Within r²SCAN, Pd$_{2}$YSi$_{2}$ in P4/nmm, tetragonal is found to have a bulk modulus of 143 GPa.

MoTi in Pm$\bar{3}$m, cubic was studied in r²SCAN, where its volume equals 15.7 Å³ per atom.